Computed values

- a Ge vacancy near the interface of HfO2 on Ge(001), 7.5 Å into the Ge from interface 1, the upper (001) face of Ge against HfO2, at a site bonded to 4 Ge: HSE06 (remark: one site in one model; one charge is only metastable; not converged with the cell's size; this method missed its lab check) vertical trap level E_T − E_V(Ge) for charge -2 → -3 0.81 eV, ionic relaxation energy in charge state -3 after a vertical transition from charge state -2 0.11 eV, vertical trap level E_T − E_V(Ge) for charge -3 → -2 0.58 eV, ionic relaxation energy in charge state -2 after a vertical transition from charge state -3 0.11 eV, 1D configuration coordinate offset ΔQ, charge states -2/-3 2.3 amu^½ Å